1. amorphous InGaZnO4 (cooled at 270 K/ps), Zn atom (bonded to 4 O; 2.85 Å from the defect) at an O vacancy (charge 0; the missing O was bonded to 2 In and 1 Zn; nearest metals Zn at 1.7 Å, In at 1.9 Å, In at 2.4 Å, Zn at 2.9 Å and Zn at 3.1 Å): LAK on r2SCAN geometries (remark: such values missed their lab check; a learned potential made the glass) quadrupole coupling C_Q of ⁶⁷Zn 28.1 MHz